Within r2SCAN+rVV10, the reaction O-H* + Ta(NMe2)5 → O-Ta(NMe2)4* + HNMe2 (first ligand exchange) on hydroxylated (0001) slab of hexagonal La2O3 bearing 10.0 OH per square nanometer of surface (1.20 nm² simulation cell) is found to have a d(H–N) at the TS (bond formed) of 1.45 angstrom, a d(Ta–O) at the TS (bond formed) of 2.11 angstrom, a transition-state interatomic distance of the O–H bond broken in the reaction of 1.12 angstrom, a transition-state interatomic distance of the Ta–N bond broken in the reaction of 2.27 angstrom and a lower bound on the TS imaginary frequency of 655 cm^-1.
The reaction O-H* + ZrCp(NMe2)3 → O-Zr(C5H5)(NMe2)2* + HNMe2 (first ligand exchange) on hydroxylated monoclinic ZrO2(-111), with 2.3 terminal OH, 2.3 bridging OH and 2.3 H2O per nm² (1.33 nm² cell) was studied in r2SCAN+rVV10, where its d(H–N) at the TS (bond formed) equals 2.28 angstrom, its d(Zr–O) at the TS (bond formed) equals 3.44 angstrom, its transition-state interatomic distance of the O–H bond broken in the reaction equals 0.98 angstrom, its transition-state interatomic distance of the Zr–N bond broken in the reaction equals 2.11 angstrom and its lower bound on the TS imaginary frequency equals 136 cm^-1.
Within r2SCAN+rVV10, the reaction O-Co(iPr-amd)* + NH3 → O-Co(NH2)* + HiPr-amd (co-reactant's ligand exchange; following O-H* + Co(iPr-amd)2 → O-Co(iPr-amd)* + HiPr-amd; the grafted Co is bonded to one O and one OH of the surface; iPr-amd = N,N'-diisopropylacetamidinato) on α-cristobalite SiO2(101) with single silanols (one OH per surface Si) at 4.9 per nm² (1.63 nm² simulation cell) (remark: the reference surface isn't in its lowest form; the reference surface relaxed to a lower form) is found to have a d(H–N) at the TS (bond formed) of 1.26 angstrom, a d(Co–N) at the TS (bond formed) of 1.96 angstrom, a transition-state interatomic distance of the N–H bond broken in the reaction of 1.34 angstrom, a transition-state interatomic distance of the Co–N bond broken in the reaction, smaller of two values of 1.99 angstrom, a TS bond length of the longer of the two Co–N bonds that are cleaved of 2.80 angstrom and a lower bound on the TS imaginary frequency of 1069 cm^-1.
The reaction Si-H* + Si(NMe2)4 → Si-Si(NMe2)3* + HNMe2 (ligand exchange on a hydrogen-ended surface) on Si(100)-(2×1):H (one H per dimer atom) (computational cell spanning 1.18 nm^2) was studied in r2SCAN+rVV10 (remark: the saddle covers only part of the step), where its TS bond length of the new H-N bond equals 1.02 angstrom, its d_TS(Si-Si) for the new bond equals 2.65 angstrom, its saddle-point distance R(Si···H) of the bond broken in the reaction equals 2.68 angstrom and its saddle-point distance R(Si···N) of the bond broken in the reaction equals 2.38 angstrom.